{"formula": "4H-silicon carbide", "case": "substitutional Hf on the C site (HfC), 4H structure, orientationally averaged, 1×10²⁰ neutral defects per cm³, hafnium relaxed away from the hexagonal carbon site, resembling an interstitial-vacancy complex", "xc": "HSE06 (partly with r2SCAN force constants) + T-matrix and Boltzmann transport", "remark": "the same calculation in r2SCAN missed its lab check; from a small supercell, whose images affect the defect strongly", "relative decrease in lattice thermal conductivity κL at room temperature [%]": 78, "additional thermal resistivity at room temperature [m K/kW]": 7.6}
{"formula": "zinc blende gallium arsenide", "sg": "F-43m", "case": "substitutional Te on the As site (TeAs), 1E20 defects/cc, defect charge +1, free-carrier scattering off", "xc": "r2SCAN + T-matrix and Boltzmann transport", "remark": "this method missed its lab check on dopants that give free carriers; the defect's scattering is probably a little low", "relative decrease in lattice thermal conductivity κL at room temperature [%]": 24, "additional thermal resistivity at room temperature [m K/kW]": 7.4}
{"formula": "ZnInGaO4", "sg": "R3m", "case": "N on O's site, ordered model, (3 Ga + 1 Zn)-coordinated O site, charge -1, no free-carrier scattering, 1e20 defects/cm³, averaged over directions", "xc": "HSE06 (partly with r2SCAN force constants) + T-matrix and Boltzmann transport", "remark": "the same calculation in r2SCAN missed its lab check on dopants that give free carriers; the defect's scattering is probably a little low; the real, disordered material conducts heat much less well; probably a little high, from the phonon mesh", "relative decrease in lattice thermal conductivity κL at room temperature [%]": 4.0, "additional thermal resistivity at room temperature [m K/kW]": 1.6}
{"formula": "MgO (magnesium oxide)", "sg": "Fm-3m", "case": "Fe interstitial (Fe_{i}), defect charge +1, spin moment 3 μB, concentration 1·10²⁰ cm⁻³, neglecting scattering by free electrons and holes", "xc": "HSE06 (partly with r2SCAN force constants) + T-matrix and Boltzmann transport", "remark": "the same calculation in r2SCAN missed its lab check on dopants that give free carriers; the defect's scattering is probably a little low; leaves out scattering by the defect's spin or reorientation; rough, as an atom is too loosely held to be harmonic", "relative decrease in lattice thermal conductivity κL at room temperature [%]": 42, "additional thermal resistivity at room temperature [m K/kW]": 13}
{"formula": "wurtzite aluminum nitride", "sg": "P6_3mc", "case": "Ta interstitial (Ta_{i}), defect charge +5, conc. 1E20 cm-3, w/o free-carrier scattering, directional avg.", "xc": "PBEsol (partly with r2SCAN force constants) + T-matrix and Boltzmann transport", "remark": "the same calculation in r2SCAN missed its lab check on dopants that give free carriers; the defect's scattering is probably a little low", "relative decrease in lattice thermal conductivity κL at room temperature [%]": 79, "additional thermal resistivity at room temperature [m K/kW]": 12}
{"formula": "alpha-Al2O3", "sg": "R-3c", "case": "interstitial As, charge +3, no free-carrier scattering, 1e20 defects/cm³, averaged over directions", "xc": "r2SCAN + T-matrix and Boltzmann transport", "remark": "this method missed its lab check on dopants that give free carriers; the defect's scattering is probably a little low", "relative decrease in lattice thermal conductivity κL at room temperature [%]": 35, "additional thermal resistivity at room temperature [m K/kW]": 14}
{"formula": "zinc blende gallium phosphide", "sg": "F-43m", "case": "substitutional Al on the Ga site (AlGa), electrically neutral, 1x10^20 defects/cc", "xc": "PBEsol (partly with r2SCAN force constants) + T-matrix and Boltzmann transport", "remark": "the same calculation in r2SCAN missed its lab check", "relative decrease in lattice thermal conductivity κL at room temperature [%]": 27, "additional thermal resistivity at room temperature [m K/kW]": 3.8}
{"formula": "zinc blende indium phosphide", "sg": "F-43m", "case": "B interstitial (B_{i}), 1E20 defects/cc, defect charge +1, free-carrier scattering off", "xc": "PBEsol (partly with r2SCAN force constants) + T-matrix and Boltzmann transport", "remark": "the same calculation in r2SCAN missed its lab check on dopants that give free carriers; the defect's scattering is probably a little low", "relative decrease in lattice thermal conductivity κL at room temperature [%]": 66, "additional thermal resistivity at room temperature [m K/kW]": 38}